Computed values

H10BPO9 in P1 | r2SCAN+rVV10 | crystal density 2.04 g/cm^3 | energy relative to the most stable decomposition products 33 meV atom⁻¹ | cohesive energy per atom 4.25 eV atom⁻¹
Gd2Fe2Ru3Ga9 in I4/mmm | r²SCAN | maximum local magnetic moment 7.07 Bohr magnetons | magnetic polarization J 0.00 T | abs(P(EF)) 0.0 % | lowest energy among non-FM spin configurations, referenced to FM -39 meV per magnetic atom